DFT results

RuSrSi (space group P4/nmm) was studied in r2SCAN, where its density ρ equals 4.70 g/cm^3, its decomposition energy (negative if stable) equals -17 meV/atom, its atomization energy per atom equals 4.90 eV/atom and its density of states at the Fermi energy equals 0.28 per eV per atom. AlTa2 (space group I4/mcm) was studied in r2SCAN, where its density ρ equals 12.60 g/cm^3, its decomposition energy (negative if stable) equals 96 meV/atom, its atomization energy per atom equals 6.71 eV/atom and its density of states at the Fermi energy equals 0.54 per eV per atom. Experiment gives AlTa2 (P42/mnm) a density of 12.774 g/cm³ (X-ray). BiAsSe3 (space group Pnma) was studied in r2SCAN+D4, where its density ρ equals 6.35 g/cm^3 and its decomposition energy (negative if stable) equals 36 meV/atom. CuNiSb2 (space group P-3m1) was studied in r2SCAN, where its density ρ equals 8.31 g/cm^3, its decomposition energy (negative if stable) equals 15 meV/atom, its atomization energy per atom equals 3.52 eV/atom and its density of states at the Fermi energy equals 0.35 per eV per atom. Within optB86b-vdW, BTe (space group P63/mmc) is found to have a density ρ of 5.53 g/cm^3 and a decomposition energy (negative if stable) of 206 meV/atom. ZrMgN2 (space group R-3m) was studied in r2SCAN, where its density ρ equals 5.21 g/cm^3, its decomposition energy (negative if stable) equals 12 meV/atom and its atomization energy per atom equals 5.84 eV/atom. Within r2SCAN, Ga2PdHf (space group Pnma) is found to have a density ρ of 10.78 g/cm^3, a decomposition energy (negative if stable) of -5 meV/atom, an atomization energy per atom of 4.70 eV/atom and a density of states at the Fermi energy of 0.14 per eV per atom. Within r2SCAN, Nb4SiC3 (space group P63/mmc) is found to have a density ρ of 7.19 g/cm^3, a decomposition energy (negative if stable) of 57 meV/atom, an atomization energy per atom of 7.27 eV/atom and a density of states at the Fermi energy of 0.45 per eV per atom. Within r2SCAN, ThLa4N5 (space group I4/m) (nonmagnetic calculation) is found to have a density ρ of 7.77 g/cm^3, an atomization energy per atom of 6.18 eV/atom and a density of states at the Fermi energy of 0.197 per eV per atom. Within r2SCAN+rVV10, Zr2Sn (space group I4/mcm) is found to have a density ρ of 7.35 g/cm^3, an atomization energy per atom of 5.68 eV/atom and a density of states at the Fermi energy of 0.424 per eV per atom. Within r2SCAN+rVV10, Bi3OSe3 (space group P63/m) is found to have a density ρ of 7.44 g/cm^3, a decomposition energy (negative if stable) of 121 meV/atom, an atomization energy per atom of 3.17 eV/atom and a density of states at the Fermi energy of 0.21 per eV per atom. ordered Hf0.25Zr0.75O2 (space group P1) was studied in r2SCAN, where its density ρ equals 7.09 g/cm^3, its decomposition energy (negative if stable) equals 18 meV/atom and its atomization energy per atom equals 7.59 eV/atom. Within r2SCAN+U, double perovskite TaCrCa2O6 is found to have a density ρ of 5.92 g/cm^3 and a decomposition energy (negative if stable) of -28 meV/atom. Within r2SCAN, Cu2ThGe2 (space group I4/mmm) is found to have a density ρ of 9.55 g/cm^3, a decomposition energy (negative if stable) of -48 meV/atom, an atomization energy per atom of 4.81 eV/atom and a density of states at the Fermi energy of 0.31 per eV per atom. TaGdGe (space group P4/nmm) was studied in r2SCAN, where its density ρ equals 10.62 g/cm^3, its decomposition energy (negative if stable) equals -32 meV/atom, its atomization energy per atom equals 5.97 eV/atom and its density of states at the Fermi energy equals 0.24 per eV per atom. Within r2SCAN+rVV10, CaCTeO5 (space group Pbca) is found to have a density ρ of 4.30 g/cm^3, a decomposition energy (negative if stable) of -15 meV/atom and an atomization energy per atom of 5.32 eV/atom. When CaCTeO5 (Pbca) is measured, the density is 4.171 g/cm³ (mroseite, X-ray density).